DFT results

Compound	System	Theory	Remark	Integrated absorption intensity A gained per cell, as for one IR line of equal height [km/mol]
amorphous SiO2 surface model (OH coverage = 4.1 nm⁻²)	gain peak (mostly the symmetric C-H stretch of CH2 bonded to C and N) in the infrared difference spectrum (after less before, reacting groups only, field normal to the surface, 20 cm-1 line width) of the step O-H* + SiMe3(NEt2) → O-SiMe2(NEt2)* + CH4, simulation cell of 1.5 nm²	r²SCAN+rVV10	not checked against measurements; one small patch, and a learned potential made the glass; the product may have lower forms	18